Simulation summary

Q: What does r²SCAN give for Hf$_\text{K}$ in C14 Laves phase KAg$_2$ (1 in 12)?
A: The lattice constant a is 5.785 Å, the lattice constant c is 9.771 Å, the mean distance from the doped site to its 16 nearest neighbours is 3.369 Å and the change in volume per atom is -1.995 %.

Task: estimate the TASK result for the InAlSe$_2$(010) surface [C2/c, No. 15] (12.1 Å film).
Answer: ionization energy 5.94 eV